DFT results

Within DFT-PBEsol, ScVMo4 (C2/m) is found to have a cell volume per atom of 15.5 A^3/atom.
CdBr3 (C2) was studied in PET-OMat-S (machine-learned potential) (remark: doubtful: it relaxed to a cell whose proportions differ from the given one's by over 8%), where its Voigt–Reuss–Hill shear modulus equals 1.66 GPa, its isotropic Young's modulus in the Voigt–Reuss–Hill (VRH) scheme equals 4.03 GPa, its Hill-averaged Poisson ratio equals 0.214, its polycrystalline longitudinal elastic wave velocity vl equals 1.166 km/s, its polycrystalline transverse sound velocity equals 0.703 km/s and its Debye temperature ΘD from the average sound velocity equals 65.76 K.
Within DFT-PBEsol, Pb3SSeTe (P3m1) is found to have a compression modulus of 52 GPa.
Within r²SCAN+rVV10, CaSnCl4 (C2/m) is found to have a cell volume per atom of 28.5 A^3/atom.
Within GFN1-xTB (tight binding), Al5As4Sb (I-4) is found to have a Voigt–Reuss–Hill shear modulus of 25.99 GPa, an isotropic Young's modulus in the Voigt–Reuss–Hill (VRH) scheme of 69.17 GPa, an elastic modulus C11 of 96.75 GPa, an elastic modulus C12 of 50.25 GPa, an elastic modulus C13 of 57.42 GPa and an elastic modulus C33 of 89.31 GPa.
Within DFT-PBEsol, Sn3Ge4Si3 (Imm2) (remark: doubtful: the gap is so narrow that the bands may be crossed or inverted) is found to have a computed bandgap of 0.02 eV.
MnIr3Pd (Imm2) was studied in MACE-MPA-0 (machine-learned potential) (remark: not the ground state), where its compression modulus equals 254 GPa.
Pb4CdTe5 (C2/m) was studied in DFT-r2SCAN, where its formation enthalpy equals -0.48 eV per atom.
Hf4CrFe3 (P4/mmm) was studied in DFT-PBEsol, where its net magnetization equals 0.18 Bohr magnetons per atom.
Within DFT-HSE06, cesium tetrafluoroantimonate (CsSbF4) (C2) (remark: doubtful: it includes the strain energy of another functional's geometry) is found to have a formation enthalpy of -2.62 eV per atom.
CdZnSe2 (P3m1) was studied in PET-OMat-S+D3(BJ) (machine-learned potential), where its cell volume per atom equals 25.6 A^3/atom.
LiGeBiS3 (P3m1) was studied in DFT-PBEsol, where its compression modulus equals 50 GPa.